GaAl2P2As (Imm2) was studied in evGW0@r2SCAN, where its calculated direct gap Eg,dir equals 2.557 eV. Within DD-RSH-CAM, tetragonal CsKLi₂Se₂ (No. 99) is found to have a calculated direct gap Eg,dir of 3.941 eV. Within HISS, hexagonal WMo₃S₈ (No. 187) is found to have a calculated direct gap Eg,dir of 1.948 eV. LaHBrI (R3m) (at 2 GPa) was studied in r2SCAN0, where its calculated direct gap Eg,dir equals 5.371 eV. rhombohedral MgCd₃Se₄ (No. 160) (on the lattice of MgCd3S4) was studied in DD-RSH-CAM, where its calculated direct gap Eg,dir equals 2.662 eV. Within DD-r2SCANH, BaSrNF (R3m) is found to have a calculated direct gap Eg,dir of 3.585 eV. Within GW (G₀W₀@r2SCAN), wurtzite-derived Mg₂SbN₃ (No. 36) is found to have a calculated direct gap Eg,dir of 2.902 eV. MgZn5Te6 (P3m1) (-0.8% biaxial strain in the (10-10) plane) was studied in TPSSh, where its calculated direct gap Eg,dir equals 2.119 eV. monoclinic NaAgO₂ (No. 15) was studied in HSE06, where its calculated direct gap Eg,dir equals 3.181 eV. Within HSE06, BaSrSeSO8 (P3m1) (-0.5% biaxial strain in the (10-10) plane) is found to have a calculated direct gap Eg,dir of 6.223 eV. Within HSE06+D3, monoclinic Bi₂Se₂IBr (No. 6) (+2.4% uniaxial strain along [001]) is found to have a calculated direct gap Eg,dir of 2.226 eV, a strain-induced change in total energy of 1.893 meV/atom and a longitudinal stress in uniaxial tension (+) or compression (−) of 0.685 GPa. Within GW (G₀W₀@r2SCAN), PbHg4Se5 (Imm2) is found to have a calculated direct gap Eg,dir of 1.114 eV. BaAg2GeSSe3 (P1) (+1% uniaxial strain along [100]) was studied in evGW0@r2SCAN, where its calculated direct gap Eg,dir equals 1.669 eV. Within evGW0@PBEsol, TlInCd2F4Cl2 (I4mm) (at 4 GPa) is found to have a calculated direct gap Eg,dir of 4.361 eV. Within HSE06, tetragonal ScGe₂NbO₈ (No. 82) is found to have a calculated direct gap Eg,dir of 4.673 eV. SrMg2N2 (P-3m1) was studied in HSE06, where its calculated direct gap Eg,dir equals 2.878 eV. Within B3LYP, hexagonal CsIrS₂ (No. 194) is found to have a calculated direct gap Eg,dir of 2.733 eV. Within AK13, orthorhombic Cd₂SnO₄ (-1.2% biaxial strain in the (100) plane) is found to have a calculated direct gap Eg,dir of 1.764 eV. monoclinic HfSi₃O₈ (No. 12) was studied in r2SCAN, where its calculated direct gap Eg,dir equals 4.120 eV. Within TASK, BaAg2TiF8 (P2/m) (at 8 GPa) is found to have a calculated direct gap Eg,dir of 2.226 eV. Within DD-r2SCANH, rhombohedral AlSc₃O₆ (No. 146) is found to have a calculated direct gap Eg,dir of 7.455 eV. Within r2SCAN+D3(BJ)-ATM, CsIF6 (R-3) is found to have a calculated direct gap Eg,dir of 4.402 eV. Within mBJ, tetragonal BaMgO₂ (No. 129) (at 8 GPa) is found to have a calculated direct gap Eg,dir of 4.362 eV. Within rev-vdW-DF2, BeCdGe2As4 (I-4) (+2% uniaxial strain along [001], other dimensions held) is found to have a calculated direct gap Eg,dir of 0.170 eV. Within r2SCAN, α-NaFeO2-type SrHfN2 (R-3m) (+1% biaxial strain in the (0001) plane) is found to have a calculated direct gap Eg,dir of 1.240 eV. orthorhombic Cs₂Ag₂TiSe₄ (No. 21) was studied in r2SCAN, where its calculated direct gap Eg,dir equals 2.005 eV. lithium niobite (LiNbO₂) was studied in sX-LDA, where its calculated direct gap Eg,dir equals 2.139 eV. Within HSE06, SnSi3 (Imm2) (-0.8% uniaxial strain along [001]) is found to have a calculated direct gap Eg,dir of 0.819 eV, a strain-induced change in total energy of 0.653 meV/atom and a longitudinal stress in uniaxial tension (+) or compression (−) of -1.120 GPa. trigonal Zn₄SSe₃ (No. 156) was studied in HISS+SOC, where its calculated direct gap Eg,dir equals 2.841 eV. Within DD-r2SCANH, orthorhombic In₂Ga₃P₃Se₃ (No. 25) is found to have a calculated direct gap Eg,dir of 1.518 eV. monoclinic ZrS₃ (No. 11) (+2.25% uniaxial strain along [100]) was studied in GFN1-xTB (tight binding) (remark: doubtful: it relaxed to a cell whose proportions differ from the given one's by over 8%), where its calculated direct gap Eg,dir equals 1.144 eV. Experiment gives unstrained ZrS3 (ZrSe3 type, P21/m) a smallest direct gap of 2.57 eV (single crystal, E perpendicular to b, optical absorption). monoclinic Au₂ZnGeS₃Te (No. 8) was studied in HSE06, where its calculated direct gap Eg,dir equals 0.848 eV.